Calculated properties

PBE gives FeHfSi (space group Pnma) an E_form of -0.76 eV/atom.
r²SCAN predicts that GaAgMg (space group Pnma) has an E_form of -0.14 eV/atom.